Simulation summary

Within HSE06-D3(BJ)//r2SCAN+rVV10, the reaction GeH4(g) → GeH3* + H* (dissociative adsorption) at the two atoms of one dimer (bare Ge and bare Ge) on H-terminated Ge(001)-(2×1) except at the reaction site (2.56 nm² cell) (remark: not checked against measurements) is found to have an adsorption energy before reaction (negative if bound) of -0.47 eV and a reaction energy (from the separated reactants to the product) of -1.93 eV. The reaction SiHCl3(g) + H* → SiHCl2* + HCl(g) (exchange with a surface group; the two bonds swap partners) at a surface Si atom that is rebonded to a step on H-covered Si(001)-2×1 with rebonded SB steps (4.73 nm² cell) was studied in r2SCAN+rVV10 (remark: not checked against measurements), where its adsorption energy before reaction (negative if bound) equals -0.33 eV, its reaction energy (from the separated reactants to the separated products) equals 0.54 eV, its reaction energy (from the separated reactants to the adsorbed products, before desorption) equals 0.34 eV and its desorption energy of the gaseous product equals 0.20 eV. Within RPBE//r2SCAN+rVV10, the reaction SiH2Cl2(g) → SiH2Cl* + Cl* (dissociative adsorption) at the two atoms of one dimer (bare Si and bare Si) on hydrogen-covered Si0.75Ge0.25 (001) surface with 2×1 periodicity, apart from the reaction site, with in-plane lattice constrained to silicon (ε = −1.0%) (2.36 nm² cell) (remark: not checked against measurements; one random arrangement of the alloy) is found to have an adsorption energy before reaction (negative if bound) of 0.13 eV and a reaction energy (from the separated reactants to the product) of -1.62 eV. The reaction O-H* + Sn(iPr)(NMe2)3 → O-Sn(iPr)(NMe2)2* + HNMe2 (first ligand exchange) on hydroxylated wurtzite ZnO(0001), with 5.6 bridging OH per nm² (1.08 nm² cell) was studied in rev-vdW-DF2//r2SCAN+rVV10 (remark: not checked against measurements; the polar slab has an unscreened field), where its adsorption energy before reaction (negative if bound) equals -1.69 eV, its reaction energy (from the separated reactants to the separated products) equals -1.39 eV, its reaction energy (from the separated reactants to the separated products, at the best site found) equals -1.70 eV, its reaction energy (from the separated reactants to the adsorbed products, before desorption) equals -1.98 eV and its desorption energy of the gaseous product equals 0.59 eV. The reaction AsH3(g) → AsH2* + H* (dissociative adsorption) at neighbouring atoms of two dimers in one row (bare Ge and bare Ge) on clean Si(001)-(2×1) surface (2.36 nm² cell) was studied in HSE06-D3(BJ)//r2SCAN+rVV10 (remark: not checked against measurements), where its adsorption energy before reaction (negative if bound) equals -1.04 eV. Within rev-vdW-DF2//r2SCAN+rVV10, the etch step (*O)SiF3 + MeOH(g) → *OH + SiF3(OCH3)(g) (MeOH breaking the last Si-O back bond; once the site has reacted with 2 HF) on α-cristobalite SiO2(101) surface with 4.9 single silanols/nm² (1.63 nm² cell) (remark: not checked against measurements) is found to have an adsorption energy before reaction (negative if bound) of -0.73 eV, a reaction energy (from the separated reactants to the separated products) of 0.16 eV, a reaction energy (from the separated reactants to the separated products, at the best site found) of 0.08 eV, a reaction energy (from the separated reactants to the adsorbed products, before desorption) of -0.42 eV and a desorption energy of the gaseous product of 0.58 eV. Within RPBE//r2SCAN+rVV10, the ligand transfer O* + CCl4 → O-CCl3* + Cl*, which hands Cl to a top Hf atom (originally bonded to 6 O) on pristine monoclinic HfO2(-111) (1.31 nm² cell) (remark: not checked against measurements) is found to have an adsorption energy before reaction (negative if bound) of 0.38 eV. Within r2SCAN+rVV10, the reaction N-H* + SiMe3(NMe2) → N-SiMe3* + HNMe2 (first ligand exchange) on β-Si3N4(10-10) bearing 4.5 NH2 groups and 4.5 NH groups per nm² (1.32 nm² cell) (remark: not checked against measurements) is found to have an adsorption energy before reaction (negative if bound) of -0.70 eV, a reaction energy (from the separated reactants to the separated products) of -0.06 eV, a reaction energy (from the separated reactants to the separated products, at the best site found) of -0.17 eV, a reaction energy (from the separated reactants to the adsorbed products, before desorption) of -0.52 eV and a desorption energy of the gaseous product of 0.46 eV. The reaction O-Zr(NMe2)3* + O3 → O-Zr(NMe2)2(NMeCH2-OOOH)* (oxidant's insertion; following O-H* + Zr(NMe2)4 → O-Zr(NMe2)3* + HNMe2; the grafted Zr is bonded to two O of the surface) on hydroxylated m-ZrO2(-111) (4.5 bridging OH nm⁻²) (1.33 nm² cell) was studied in rev-vdW-DF2//r2SCAN+rVV10 (remark: not checked against measurements; an electron probably moves on adsorption; the surface has already gained unpaired spins), where its adsorption energy before reaction (negative if bound) equals -1.46 eV. Within rev-vdW-DF2//r2SCAN+rVV10, the etch step *AsH + HCl(g) → Cl (on 2 Ga) + *AsH-H (HCl splitting its H-Cl bond) on GaAs(100)-(2×2), ending in As dimers with one H each (1.28 nm² cell) (remark: not checked against measurements) is found to have an adsorption energy before reaction (negative if bound) of -0.28 eV and a reaction energy (from the separated reactants to the product) of -0.69 eV. The ligand transfer O* + BBr3 → O-BBr2* + Br*, which hands Br to a top Ga atom (originally bonded to 3 O) on bare β-Ga2O3(010) (1.37 nm² cell) was studied in r2SCAN+rVV10 (remark: not checked against measurements; the surface is metastable, as it has a lower form), where its adsorption energy before reaction (negative if bound) equals -2.82 eV, its reaction energy (from the separated reactants to the product) equals -4.60 eV and its reaction energy (from the separated reactants to the product, at the best site found) equals -4.67 eV. Within HSE06-D3(BJ)//r2SCAN+rVV10, the reaction O-H* + Hf(NMe2)4 → O-Hf(NMe2)3* + HNMe2 (first ligand exchange) on hydroxyl-terminated hexagonal La2O3(0001) with a surface OH density of 10.0 nm⁻² (1.20 nm² cell) (remark: not checked against measurements) is found to have an adsorption energy before reaction (negative if bound) of -2.25 eV, a reaction energy (from the separated reactants to the separated products) of -1.67 eV, a reaction energy (from the separated reactants to the separated products, at the best site found) of -2.63 eV, a reaction energy (from the separated reactants to the adsorbed products, before desorption) of -2.26 eV and a desorption energy of the gaseous product of 0.59 eV. The ligand transfer O* + CCl4 → O-CCl3* + Cl*, which hands Cl to a top Ti atom (originally bonded to 5 O) on clean rutile TiO2(110) surface (1.15 nm² cell) was studied in HSE06-D3(BJ)//r2SCAN+rVV10 (remark: not checked against measurements; sensitive to the slab's thickness), where its adsorption energy before reaction (negative if bound) equals -0.82 eV. The ligand transfer F* + AlCl(CH3)2 → Cl* + AlF(CH3)2, which hands Cl to a top Sc atom (originally bonded to 5 F) on ScF3(100), fivefold site (1.62 nm² cell) was studied in r2SCAN+rVV10 (remark: not checked against measurements), where its adsorption energy before reaction (negative if bound) equals -2.35 eV and its reaction energy (from the separated reactants to the separated products) equals -0.18 eV. The ligand transfer F* + Hacac → acac* + HF, which hands acac to a top Y atom (originally bonded to 8 F) on YF3(010) slab (1.66 nm² cell) was studied in rev-vdW-DF2//r2SCAN+rVV10 (remark: not checked against measurements), where its adsorption energy before reaction (negative if bound) equals -1.08 eV, its reaction energy (from the separated reactants to the separated products) equals 0.06 eV, its reaction energy (from the separated reactants to the adsorbed products, before desorption) equals -0.75 eV and its desorption energy of the gaseous product equals 0.81 eV. The reaction SiH4(g) → SiH3* + H* (dissociative adsorption; SiH3 goes to the P atom and H to the In atom) at the two atoms of one dimer (bare In and bare P) on clean InP(001)-2×4 with mixed dimers (2.77 nm² cell) was studied in r2SCAN+rVV10 (remark: not checked against measurements), where its adsorption energy before reaction (negative if bound) equals -0.22 eV and its reaction energy (from the separated reactants to the product) equals -0.72 eV.